We ran RPBE//rev-vdW-DF2 on the reaction RhCl(CO)2* → RhCl(CO)* + CO* on Rh(211) precovered with 3.7 Si per nm² (1.07 nm² cell) (remark: a bond is so stretched that an adsorbate may be little more than its pieces; a ligand is bound by another atom than usual; an adsorbed state may be short-lived; it may split as it lands; the top lies below the separated reactants or products) and found that its E$_{TS}$ − E$_{IS}$, with the adsorbed reactant as initial state is -0.01 eV.
When the reaction Mo(PhMe)2* → Mo(cyclo[C(CH2)CHCHCHCHCH])(PhMe)* + H* on Mo(110) precovered with 1.1 PhMe per nm² (simulation cell of 1.75 nm² in the surface plane) is calculated with optB88-vdW//rev-vdW-DF2 (remark: the same calculation in rev-vdW-DF2 missed its lab check on clean surfaces' barriers; the barrier may be far too high, as the path may not begin at the reactant's lowest pose), the E$_{TS}$ − E$_{IS}$, with the adsorbed reactant as initial state is 0.47 eV and the coverage-induced shift of the transition-state energy from its clean-surface value, both relative to the gas phase is 0.28 eV.
We ran rev-vdW-DF2 on *CH$_{3}$CH(CH$_{3}$)OH → *CH$_{3}$CH(CH$_{2}$)OH + *H on Ir(111) predosed with chlorine to 7.8 atoms nm⁻² (simulation cell of 1.03 nm² in the surface plane) (remark: this method missed its lab check on clean surfaces' barriers; the layer rearranges into a higher form than its reference, and a lower one may exist; the search may have missed a lower arrangement of the layer) and found that its E$_{TS}$ − E$_{IS}$, with the adsorbed reactant as initial state is 1.00 eV, its transition-state level on the energy profile, with the gas-phase reactant as zero is 0.50 eV and its coverage-induced shift of the transition-state energy from its clean-surface value, both relative to the gas phase is 0.70 eV.